MACE-MPA-0 (machine-learned potential) predicts that the Co(Pd) defect in AgPd2Zn (space group Fm-3m, no. 225) (1/16 substitution) has a substitutional energy of 1.51 eV.

OFR2 predicts that the Al(Si) defect in Hf3Si2 (space group P4/mbm, no. 127) (1/12 substitution) (remark: doubtful: it includes the strain energy of another functional's geometry) has a substitutional energy of 1.18 eV.

r²SCAN gives the Ga(Ge) defect in Bi2Ge2MgPt7 (space group Fmmm, no. 69) (1/4 substitution) a substitutional energy of 0.19 eV.

HSE predicts that the Zn(Ga) defect in CuGaSe4Si (space group I-4, no. 82) (1/5 substitution) (remark: doubtful: it includes the strain energy of another functional's geometry) has a substitutional energy of 1.13 eV.

GGA-PBEsol predicts that Co substituting for Li (site 1 of 3) in Li7TaO6 (space group R3) (1 in 14) has a substitutional energy of 4.27 eV.

r²SCAN+D3(BJ)-ATM predicts that the O(N) defect in pyrite-type palladium pernitride (1/32 substitution) (remark: doubtful: it includes the strain energy of another functional's geometry) has a substitutional energy of -0.61 eV.

r²SCAN+D3(BJ)-ATM predicts that the H(O) defect (site 4 of 5) in α-strontium metasilicate (space group C2/c, no. 15) (1/18 substitution) (remark: doubtful: it includes the strain energy of another functional's geometry) has a substitutional energy of 7.42 eV.

r²SCAN+SOC gives In substituting for Ga (5-fold site) in LaGa6 (space group P4/nbm) (1 in 24) (remark: doubtful: it includes the strain energy of another functional's geometry) a substitutional energy of 0.40 eV.

r²SCAN predicts that the Te(As) defect (site 2 of 2) in ordered InAs0.75Sb0.25 (space group P-4m2, no. 115) (1/12 substitution) (remark: doubtful) has a substitutional energy of 0.10 eV.

r²SCAN gives Cr substituting for Co in Sr2CoTeO6 (space group P21/c) (1 in 4) (remark: doubtful: the run may have ended in a false, metastable or unconverged electronic or spin state) a substitutional energy of -1.34 eV.

GGA-PBEsol predicts that the Ni(Cu) defect (next to 1 Co, 1 Cu and 6 Sn) in Au2CoCu3Sn6 (space group P3m1, no. 156) (1/9 substitution) has a substitutional energy of -0.44 eV.

PET-OMat-S (machine-learned potential) predicts that the La(Ba) defect in Ba2CaO6Re (space group Fm-3m, no. 225) (1/8 substitution) has a substitutional energy of -0.49 eV.

r²SCAN gives the Pb(Sb) defect in CLa3Sb (space group P63/mmc, no. 194) (1/6 substitution) a substitutional energy of 0.88 eV.

r²SCAN gives Ge substituting for As (next to 3 Al and 1 In) in In4Al3As7 (space group Imm2) (1 in 14) a substitutional energy of 1.86 eV.

MACE-MPA-0+D3(BJ) (machine-learned potential) predicts that the Br(Te) defect in Sb2TeZn (space group R3m, no. 160) (1/7 substitution) has a substitutional energy of -0.94 eV.

LDA predicts that the Cd(In) defect in ordered In0.25Ga0.75P (space group Amm2, no. 38) (1/4 substitution) (remark: doubtful: it includes the strain energy of another functional's geometry) has a substitutional energy of 0.98 eV.